Within HSE06 hybrid DFT, the Hf_In-Zn_Ga associate in InGaZnO4 (indium gallium zinc oxide) (P2/m, No. 10) (with its cations ordered, in its lowest form at each charge) (remark: not checked against measurements) is found to have a relaxation volume in charge state 0 of 1.8 Å³, a slope of the defect formation energy versus biaxial strain in the (001) plane (tensile positive) for charge state 0 of -25 meV/% and a dE_f/dε (uniaxial stress ∥ [100], tensile ε > 0, q = 0) of -9 meV/%.